LAK on r2SCAN geometries run on amorphous In-Ga-Zn-O (In:Ga:Zn = 1:3:2), O atom (bonded to 1 In, 1 Ga and 1 Zn at 1.80 to 2.02 Å), quenched, defect-free, sample ID 7 (remark: such values missed their lab check; a learned potential made the glass) finished: C_Q (e²qQ/h) of ¹⁷O = 4.88 MHz
HSE06 on r2SCAN geometries run on a-InGaZnO4, O atom (of a hydroxyl; neighbours Ga at 1.98 Å (which has 5 O), In at 2.20 Å (6 O), Zn at 2.30 Å (5 O); H at 0.969 Å; 0.97 Å from the defect) at interstitial H (charge +1; as a hydroxyl; nearest metals Zn at 2.5 Å, Ga at 2.5 Å, In at 2.6 Å, Zn at 2.6 Å and In at 2.9 Å) (remark: such values missed their lab check; a learned potential made the glass; includes a lasting rearrangement of the glass) finished: C_Q (e²qQ/h) of ¹⁷O = -6.16 MHz, EFG asymmetry parameter η = 0.55
r2SCAN run on amorphous In-Ga-Zn oxide (In:Ga:Zn = 1:1:2), O atom (bonded to 2 In and 1 Ga at 1.85 to 2.22 Å), defect-free, quenched sample 6 (remark: such values missed their lab check; a learned potential made the glass) finished: C_Q (e²qQ/h) of ¹⁷O = 5.83 MHz, EFG asymmetry parameter η = 0.33
r2SCAN run on amorphous In-Ga oxide (In:Ga = 3:1), O atom (bonded to 3 In and 1 Ga; 3.58 Å from the defect) at interstitial H (charge -1; as a hydroxyl; nearest metals In at 2.6 Å, In at 2.6 Å, In at 3.2 Å, Ga at 3.2 Å and In at 3.3 Å) (remark: such values missed their lab check; a learned potential made the glass; it may ionize in a larger cell; metals trap two of the electrons, and in HSE06 such forms are almost never as stable as charge +1) finished: C_Q (e²qQ/h) of ¹⁷O = -1.20 MHz, EFG asymmetry parameter η = 0.43
LAK on r2SCAN geometries run on amorphous In-Zn oxide (In:Zn = 1:1), O atom (bonded to 2 In and 2 Zn; to 2 In and 1 Zn without the defect; 2.86 Å from the defect) at interstitial H (charge -1; as H on metal; nearest metals In at 2.0 Å, In at 2.0 Å, Zn at 2.8 Å, In at 2.9 Å and In at 3.8 Å) (remark: such values missed their lab check; a learned potential made the glass; usually not the lowest form at this charge) finished: C_Q (e²qQ/h) of ¹⁷O = 3.31 MHz
LAK on r2SCAN geometries run on amorphous oxide of Ga and Zn in the atomic ratio 1:1, O atom (bonded to 1 Ga and 3 Zn; 1.96 Å from the defect) at an O vacancy (charge +2; the missing O was bonded to 1 Ga and 3 Zn; nearest metals Ga at 2.1 Å, Zn at 2.2 Å, Zn at 2.2 Å, Zn at 2.2 Å and Ga at 3.0 Å) (remark: such values missed their lab check; a learned potential made the glass; includes a lasting rearrangement of the glass) finished: C_Q (e²qQ/h) of ¹⁷O = -3.75 MHz
r2SCAN with semicore states run on amorphous In-Ga-Zn-O (In:Ga:Zn = 1:1:4), O atom (bonded to 2 Ga and 2 Zn at 1.87 to 2.08 Å), quenched, defect-free, sample ID 2 (remark: such values missed their lab check; a learned potential made the glass) finished: C_Q (e²qQ/h) of ¹⁷O = -2.34 MHz
HSE06 on r2SCAN geometries run on amorphous In-Ga-Zn oxide (In:Ga:Zn = 5:1:3), O atom (bonded to 3 In at 2.02 to 2.11 Å), defect-free, quenched sample 2 (remark: such values missed their lab check; a learned potential made the glass) finished: C_Q (e²qQ/h) of ¹⁷O = 4.55 MHz
r2SCAN with semicore states run on amorphous oxide of Ga and Zn in the atomic ratio 1:5, O atom (bonded to 4 Zn at 1.89 to 2.06 Å), quenched, defect-free, sample ID 1 (remark: such values missed their lab check; a learned potential made the glass) finished: C_Q (e²qQ/h) of ¹⁷O = 4.72 MHz
r2SCAN run on amorphous oxide of Ga and Zn in the atomic ratio 1:2, O atom (bonded to 2 Ga and 2 Zn at 1.87 to 2.01 Å), quenched, defect-free, sample ID 2 (remark: such values missed their lab check; a learned potential made the glass) finished: C_Q (e²qQ/h) of ¹⁷O = 2.44 MHz, EFG asymmetry parameter η = 0.47
r2SCAN run on amorphous In-Ga-Zn oxide (In:Ga:Zn = 2:1:1), O atom (bonded to 2 In and 2 Zn at 1.99 to 2.21 Å), defect-free, quenched sample 6 (remark: such values missed their lab check; a learned potential made the glass) finished: C_Q (e²qQ/h) of ¹⁷O = 4.54 MHz, EFG asymmetry parameter η = 0.31
HSE06 on r2SCAN geometries run on amorphous In-Ga-Zn-O (In:Ga:Zn = 5:1:6), O atom (bonded to 2 In and 2 Zn; 3.59 Å from the defect) at an O vacancy (charge +2; the missing O was bonded to 2 In and 2 Zn; nearest metals Zn at 2.0 Å, Zn at 2.4 Å, In at 2.4 Å, In at 2.7 Å and Zn at 3.0 Å) (remark: such values missed their lab check; a learned potential made the glass) finished: C_Q (e²qQ/h) of ¹⁷O = 2.63 MHz